| Formula | Space group | System | Method | Share of the lattice thermal conductivity that is tunnelling between modes at 300 K by the Boltzmann equation in r2SCAN, with one element's mass changed [%] | Share of the heat-carrying phonons' scattering that is by four-phonon collisions at 300 K by the Boltzmann equation in r2SCAN, with one element's mass changed [%] | Free path beyond which half of the heat is carried at 300 K by the Boltzmann equation in r2SCAN, with one element's mass changed [nm] | Lattice thermal conductivity along a at 300 K by the Boltzmann equation in r2SCAN, with one element's mass changed [W/(m K)] | Lattice thermal conductivity along b at 300 K by the Boltzmann equation in r2SCAN, with one element's mass changed [W/(m K)] | Lattice thermal conductivity along c at 300 K by the Boltzmann equation in r2SCAN, with one element's mass changed [W/(m K)] |
|---|---|---|---|---|---|---|---|---|---|
| chalcopyrite zinc silicon diarsenide | I-42d | temperature: 300, grain: 20, mass of: Si, mass: 65.4 | Boltzmann equation in r2SCAN, with Si's mass set to 65.4 | 0.87 | 7.7 | 247.9 | 21.93 | 21.93 | 21.81 |
| chalcopyrite SnBeAs2 | - | temperature: 300, mass of: Be, mass: 24.3 | Boltzmann equation in r2SCAN+rVV10, with Be's mass set to 24.3 | 0.59 | 7.9 | 213.5 | 24.46 | 24.46 | 21.33 |
| LaY3S6 | P21/m | temperature: 300, mass of: La, mass: 209.0 | Boltzmann equation in r2SCAN+rVV10, with La's mass set to 209 | 5.75 | 3.6 | 41.4 | 2.46 | 4.69 | 3.22 |
| GeAsS | P-1 | temperature: 300, mass of: Ge, mass: 28.1 | Boltzmann equation in r2SCAN+rVV10, with Ge's mass set to 28.1 | 0.54 | 12.0 | 57.1 | 6.96 | 16.40 | 4.22 |
| rock-salt barium monotelluride | Fm-3m | temperature: 300, grain: 50, mass of: Te, mass: 209.0 | Boltzmann equation in r2SCAN, with Te's mass set to 209 | 0.52 | 17.5 | 33.9 | 6.16 | 6.16 | 6.16 |
| CuAlTe2 | I-42d | temperature: 300, mass of: Al, mass: 69.7 | Boltzmann equation in r2SCAN+rVV10, with Al's mass set to 69.7 | 1.02 | 16.9 | 292.4 | 12.21 | 12.21 | 12.61 |
| BeHg2Te3 | Cmc2_1 | temperature: 300, mass of: Te, mass: 32.1 | Boltzmann equation in r2SCAN, with Te's mass set to 32.1 | 13.86 | 24.1 | 59.0 | 0.62 | 0.68 | 0.97 |
| PbSiTeO6 | P312 | temperature: 300, mass of: Pb, mass: 87.6 | Boltzmann equation in r2SCAN, with Pb's mass set to 87.6 | 2.91 | 14.8 | 23.0 | 8.61 | 8.61 | 3.73 |
| ordered Ge0.25Si0.75 | P-4m2 | temperature: 300, mass of: Ge, mass: 28.1 | Boltzmann equation in r2SCAN, with Ge's mass set to 28.1 | 0.00 | 7.0 | 406.8 | 142.81 | 142.81 | 135.97 |
| strontium gallogermanate | C2 | temperature: 300, grain: 20, mass of: Sr, mass: 40.1 | Boltzmann equation in r2SCAN, with Sr's mass set to 40.1 | 30.20 | 20.4 | 8.3 | 1.94 | 1.60 | 2.41 |
| chalcopyrite SnMgAs2 | I-42d | temperature: 300, mass of: Mg, mass: 118.7 | Boltzmann equation in r2SCAN+rVV10, with Mg's mass set to 118.7 | 1.12 | 12.8 | 284.1 | 11.28 | 11.28 | 12.17 |
| TiSc2O5 | Cmc2_1 | temperature: 300, mass of: Ti, mass: 300.0 | Boltzmann equation in r2SCAN, with Ti's mass set to 300 | 6.97 | 9.8 | 61.5 | 8.87 | 5.06 | 6.24 |
| Be2ZnTe3 | Cc | temperature: 300, mass of: Be, mass: 27.0 | Boltzmann equation in r2SCAN, with Be's mass set to 27 | 0.67 | 9.4 | 200.9 | 17.76 | 15.84 | 17.24 |
| Na2ZnGeO4 | Pc | temperature: 300, grain: 20, mass of: Ge, mass: 28.1 | Boltzmann equation in r2SCAN, with Ge's mass set to 28.1 | 5.70 | 10.4 | 60.3 | 6.40 | 5.07 | 7.13 |
| chalcopyrite SnMgP2 | - | temperature: 300, grain: 20, mass of: Mg, mass: 112.4 | Boltzmann equation in r2SCAN+rVV10, with Mg's mass set to 112.4 | 0.53 | 12.6 | 373.0 | 23.23 | 23.23 | 25.45 |
| In3AsSe6 | P-1 | temperature: 300, grain: 20, mass of: Se, mass: 127.6 | Boltzmann equation in r2SCAN+rVV10, with Se's mass set to 127.6 | 19.99 | 9.5 | 10.7 | 1.17 | 0.76 | 0.55 |
| VZn2N3 | Cmc2_1 | temperature: 300, grain: 20, mass of: V, mass: 180.9 | Boltzmann equation in r2SCAN, with V's mass set to 180.9 | 0.46 | 7.7 | 196.0 | 37.72 | 38.25 | 40.80 |
| sulvanite Cu3NbS4 | P-43m | temperature: 300, mass of: Cu, mass: 16.0 | Boltzmann equation in r2SCAN, with Cu's mass set to 16 | 2.42 | 8.0 | 74.7 | 7.98 | 7.98 | 7.98 |
| chalcopyrite BeGeAs2 | - | temperature: 300, mass of: Ge, mass: 118.7 | Boltzmann equation in r2SCAN, with Ge's mass set to 118.7 | 0.30 | 6.6 | 305.8 | 37.20 | 37.20 | 35.51 |
| chalcopyrite silver aluminum ditelluride | - | temperature: 300, mass of: Ag, mass: 63.5 | Boltzmann equation in r2SCAN, with Ag's mass set to 63.5 | 4.00 | 27.0 | 59.7 | 2.43 | 2.43 | 2.17 |
| Al3Sc2Tm3O12 garnet | - | temperature: 300, grain: 20, mass of: Tm, mass: 87.6 | Boltzmann equation in r2SCAN, with Tm's mass set to 87.6 | 22.08 | 3.4 | 54.4 | 4.99 | 4.99 | 4.99 |
| GaYBa2Te5 | Cmc2_1 | temperature: 300, mass of: Ba, mass: 34.3 | Boltzmann equation in r2SCAN, with Ba's mass set to 34.3 | 6.90 | 7.1 | 27.3 | 2.95 | 0.71 | 0.87 |
| Al2SnTe | I-42d | temperature: 300, mass of: Al, mass: 69.7 | Boltzmann equation in r2SCAN, with Al's mass set to 69.7 | 1.08 | 12.0 | 175.8 | 12.36 | 12.36 | 11.06 |
| In4CdP4S | R3m | temperature: 300, grain: 20, mass of: Cd, mass: 65.4 | Boltzmann equation in r2SCAN+rVV10, with Cd's mass set to 65.4 | 0.44 | 27.3 | 370.2 | 29.26 | 29.26 | 23.41 |
| CeLi2As2 | P-3m1 | temperature: 300, mass of: Li, mass: 35.0 | Boltzmann equation in r2SCAN, with Li's mass set to 35 | 1.49 | 11.2 | 24.7 | 7.23 | 7.23 | 4.52 |
| chalcopyrite copper aluminium disulphide | - | temperature: 300, mass of: Al, mass: 150.0 | Boltzmann equation in r2SCAN, with Al's mass set to 150 | 1.00 | 19.0 | 363.7 | 12.66 | 12.66 | 14.07 |
| SnBi4Te7 | P-3m1 | temperature: 300, mass of: Sn, mass: 72.6 | Boltzmann equation in r2SCAN+rVV10, with Sn's mass set to 72.6 | 13.50 | 8.3 | 22.4 | 1.70 | 1.70 | 0.56 |
| titanium orthosilicate | Cmmm | temperature: 300, mass of: Ti, mass: 178.5 | Boltzmann equation in r2SCAN, with Ti's mass set to 178.5 | 1.40 | 9.5 | 36.2 | 19.32 | 20.80 | 34.86 |
| Ca3SbBO3 | P6_3/mmc | temperature: 300, mass of: Sb, mass: 74.9 | Boltzmann equation in r2SCAN, with Sb's mass set to 74.9 | 10.17 | 16.2 | 17.5 | 2.62 | 2.62 | 2.91 |
| Ca2SeBr2 | P-3m1 | temperature: 300, mass of: Ca, mass: 144.2 | Boltzmann equation in r2SCAN+rVV10, with Ca's mass set to 144.2 | 2.15 | 9.3 | 33.3 | 4.14 | 4.14 | 0.76 |
| NdKTe2 | R-3m | temperature: 300, mass of: K, mass: 132.9 | Boltzmann equation in r2SCAN+rVV10, with K's mass set to 132.9 | 2.97 | 11.3 | 15.1 | 2.53 | 2.53 | 1.71 |
| CrMg3N4 | Pmn2_1 | temperature: 300, mass of: Cr, mass: 96.0 | Boltzmann equation in r2SCAN, with Cr's mass set to 96 | 1.20 | 2.8 | 116.6 | 30.40 | 23.78 | 30.89 |